DFT results

| crystal | system | method | remark | energy change on moving the solute from a substitutional site in bulk CuAl2 to the segregation site [eV] |
|---|---|---|---|---|
| Mo_Cu at the (112)[1-10] symmetric tilt grain boundary in θ-CuAl2 | substituting on the most open Cu site, one solute atom per 0.83 nm² | r²SCAN | not checked against measurements | -1.06 |
| substitutional P at an Al site of the coincidence interface joining Al-terminated θ-phase CuAl2(001) to Ta-terminated WC-structured TaN(0001) | substituting on the most compressed Al site, one solute atom per 1.08 nm², matched at 3:15 surface cells, rotated by 15°, TaN strained by 0.1% and -3.7% | r²SCAN | not checked against measurements; an idealized interface, with no sites tried inside the TaN | -0.19 |